RbNaCoO3 (space group C2/c); r2SCAN+U; net magnetic moment μ 0.00 μB per atom
InSbS (space group C2/m); r2SCAN+rVV10; net magnetic moment μ 0.00 μB per atom
Li4Ba3Bi4 (space group Immm); r²SCAN; net magnetic moment μ 0.00 μB per atom
Zr2Nb2Rh (space group I4/mmm); GGA-PBEsol; net magnetic moment μ 0.00 μB per atom
Sr4LaTe5 (space group I4/m); r2SCAN+rVV10; net magnetic moment μ 0.00 μB per atom
TiNb4C4 (space group C2/m); r²SCAN; net magnetic moment μ 0.00 μB per atom
Sr3CdO4 (space group Pm-3m); HSE06; net magnetic moment μ 0.00 μB per atom
lanthanum indium oxide (space group P6_3cm); r²SCAN; net magnetic moment μ 0.00 μB per atom